ωB97X-D3(BJ) gives gaseous W(CO)5(NCMe)⁺ (doublet, cation of: (acetonitrile)pentacarbonyltungsten) a max Hirshfeld ρ_spin on one CO ligand of 0.13 and a Hirshfeld spin population on the acetonitrile ligand of 0.06.
ωB97X-D3(BJ) predicts that gaseous Ni(CO)2(NMe3)⁺ (doublet, cation of: dicarbonyl(trimethylamine)nickel) has a max Hirshfeld ρ_spin on one CO ligand of 0.03 and a Hirshfeld spin population on the trimethylamine ligand of 0.05.
ωB97X-D3(BJ) predicts that gaseous Rh(CO)3(NO)⁻ (doublet, anion of: tricarbonyl(nitrosyl)rhodium) has a max Hirshfeld ρ_spin on one CO ligand of 0.06 and a Hirshfeld spin population on the nitrosyl ligand of 0.98.
ωB97X-D3(BJ) gives gaseous Mo(CO)4(PH3)⁻ (doublet, anion of: tetracarbonyl(phosphine)molybdenum) a max Hirshfeld ρ_spin on one CO ligand of 0.23 and a Hirshfeld spin population on the PH₃ ligand of 0.10.
ωB97X-D3(BJ) predicts that gaseous Ru(CO)4(NMe3)⁺ (doublet, cation of: tetracarbonyl(trimethylamine)ruthenium) has a max Hirshfeld ρ_spin on one CO ligand of 0.09 and a Hirshfeld spin population on the trimethylamine ligand of 0.05.
ωB97X-D3(BJ) gives gaseous Ru(CO)3(NH3)⁻ (doublet, anion of: amminetricarbonylruthenium) a max Hirshfeld ρ_spin on one CO ligand of 0.23 and an ammine ligand spin population (Hirshfeld) of 0.06.
ωB97X-D3(BJ) predicts that gaseous Ru(chd)(CO)3⁺ (doublet, cation of: tricarbonyl(1,3-cyclohexadiene)ruthenium) has a max Hirshfeld ρ_spin on one CO ligand of 0.07.
ωB97X-D3(BJ) predicts that gaseous Mo(CO)2(NO) (name: dicarbonyl(nitrosyl)molybdenum) has a max Hirshfeld ρ_spin on one CO ligand of 0.17 and a Hirshfeld spin population on the nitrosyl ligand of 0.47.